DFT results

Task: estimate the r2SCAN molecular dynamics result for the recoil ejection of Si from the surface of adsorbate-free buckled-dimer Si(100)-p(2×2) surface (kick along the outward normal to the Si atom, which has 4 Si-Si bonds to the surface and lies 1.46 Å below the highest atom, 1.18 nm² cell at 0 K, one trajectory after a recoil of 10.49 eV).
Answer: rise in potential energy 6.46 fs into the simulation 1.14 eV, rise in potential energy 13.54 fs into the simulation 2.70 eV, rise in potential energy 20.03 fs into the simulation 3.21 eV, rise in potential energy 28.39 fs into the simulation 4.01 eV, rise in potential energy 37.37 fs into the simulation 4.94 eV and rise in potential energy 47.3 fs into the simulation 5.98 eV

Q: What does r2SCAN molecular dynamics give for one impact of a neutral 25 eV Ar atom on rearranged configuration of F- and NH-bearing amorphous Si$_{3}$N$_{4}$ (0° off-normal, 0 K slab, initial line of flight 0.33 Å from H (z = 1.0 Å) and 0.78 Å from N (z = 1.8 Å), depth z positive into the slab from the outermost host atom) (remark: the total energy wasn't well conserved; one trajectory, not a mean; a learned potential made the glass)?
A: The rise in potential energy 1.2 fs into the simulation is -0.03 eV, the rise in potential energy 7.1 fs into the simulation is 0.07 eV, the rise in potential energy 13 fs into the simulation is 1.10 eV, the rise in potential energy 19.1 fs into the simulation is 4.98 eV, the rise in potential energy 23.4 fs into the simulation is 8.05 eV and the rise in potential energy 26.9 fs into the simulation is 9.16 eV.

Task: estimate the r2SCAN molecular dynamics result for one impact of a neutral 6.8 eV Xe atom on bare Pt(111) (incident at 30° from the normal, on a line that passes 1.18 Å from Pt at the top and 1.58 Å from Pt at the top, slab at 0 K, depths below the host's highest atom, negative above it) (remark: one trajectory, not a mean).
Answer: rise in potential energy 369.2 fs into the simulation 1.16 eV

Task: estimate the r2SCAN molecular dynamics result for one impact of a neutral 15 eV Ar atom on rearranged form of amorphous SiO2 with F (incident along the normal, aimed at a point 0.1 Å from the highest Si atom, on a line that passes 0.89 Å from F 0.8 Å above the top and 0.10 Å from Si 0.4 Å below the top, slab at 0 K, depths below the host's highest atom, negative above it) (remark: the total energy wasn't well conserved; one trajectory, not a mean; a learned potential made the glass).
Answer: rise in potential energy 89.9 fs into the simulation 8.81 eV, rise in potential energy 110.9 fs into the simulation 8.37 eV, rise in potential energy 151.5 fs into the simulation 7.84 eV and rise in potential energy 274.3 fs into the simulation 6.15 eV

Q: What does r2SCAN molecular dynamics give for one impact of a neutral 8 eV He atom on bare W(100) (incident along the normal, on a line that passes 1.18 Å from W at the top and 1.37 Å from W 1.5 Å below the top, slab at 0 K, depths below the host's highest atom, negative above it) (remark: one trajectory, not a mean)?
A: The rise in potential energy 0.7 fs into the simulation is 0.03 eV, the rise in potential energy 4 fs into the simulation is 0.12 eV, the rise in potential energy 7.3 fs into the simulation is 0.33 eV, the rise in potential energy 10.8 fs into the simulation is 1.00 eV, the rise in potential energy 14.6 fs into the simulation is 3.69 eV and the rise in potential energy 19.1 fs into the simulation is 3.36 eV.

Q: What does r2SCAN molecular dynamics give for one impact of a neutral 14 eV Ar atom on (0001) graphite surface (projectile launched 60° from the normal, aimed to miss one top-layer carbon atom by 1.74 Å and another by 1.03 Å, 0 K substrate, depths taken from the highest host atom, negative above it) (remark: one trajectory, not a mean)?
A: The rise in potential energy 1.3 fs into the simulation is -0.03 eV, the rise in potential energy 9.2 fs into the simulation is 0.00 eV, the rise in potential energy 17.1 fs into the simulation is 0.12 eV, the rise in potential energy 25.1 fs into the simulation is 0.58 eV, the rise in potential energy 33.3 fs into the simulation is 1.58 eV and the rise in potential energy 41.9 fs into the simulation is 2.42 eV.

Q: What does r2SCAN molecular dynamics give for the recoil ejection of Cl from the surface of Cl/Cu(110) at a coverage of 8.4 atoms/nm² (T = 0 K, cell area A = 0.72 nm², E$_{recoil}$ = 4.011 eV, outward and ⊥ surface, outermost Cl bound to 2 substrate Cu atoms, single trajectory)?
A: The rise in potential energy 13.13 fs into the simulation is 0.90 eV, the rise in potential energy 24.88 fs into the simulation is 1.76 eV, the rise in potential energy 42.28 fs into the simulation is 2.51 eV and the rise in potential energy 64.49 fs into the simulation is 3.01 eV.

Task: estimate the r2SCAN molecular dynamics result for the recoil ejection of GeH2 from the surface of Si$_{0.5}$Ge$_{0.5}$(100)(2×1) with one H at each end of every dimer, after taking up 2.4 × 10¹⁴ HF/cm² (kick along the outward normal to the group GeH2 as a whole, which has 1 Ge-Si and 1 Ge-Ge bonds to the surface and whose Ge lies 2.98 Å below the highest atom, 1.22 nm² cell at 0 K, one trajectory after a recoil of 5.64 eV).
Answer: rise in potential energy 323.8 fs into the simulation 4.64 eV